transition state of the first step in aqueous-phase In-As cleavage of the InAs model compound In(OH)2(H2O)-AsH2 by H2O, 1 further explicit water, in pure water, hydrolysis; at this point: 3 H transfers by B3LYP-D4/C-PCM -> d(In–As) for the bond to the leaving group 2.605 Å, magnitude of the imaginary vibrational frequency 1070 cm^-1
TS3 (In(OH)2(H2O)-AsH2 + HF, In–As cleavage path, InAs cluster model, aq.), 4 further explicit waters, etchant at 1 mol/L, a path on which the metal first binds the new group; at this point: In-As breaks by B3LYP-D4/C-PCM -> d(In–As) for the bond to the leaving group 3.657 Å, magnitude of the imaginary vibrational frequency 53 cm^-1
third intermediate in the aqueous oxidation of the In-As bond of In(OH)2(H2O)-AsH2 (a cluster model of InAs) by H2O2, no further explicit waters, etchant at 1 mol/L, multistep oxidation; at this point: with the bond whole and a new group other than water on the metal after the oxidant has split by B3LYP-D4/C-PCM -> d(In–As) for the bond to the leaving group 2.868 Å